DFT results

* Zn2AuGaTe4 [I-42m]: r²SCAN+rVV10 energy above the convex hull 32 meV atom⁻¹, cohesion energy 2.90 eV per atom, ρ 6.55 g/cm³, formation energy per atom including spin-orbit coupling -0.363 eV per atom
* KGe3As3 [Pnma]: r²SCAN+rVV10 energy above the convex hull 13 meV atom⁻¹, cohesion energy 3.43 eV per atom, ρ 4.51 g/cm³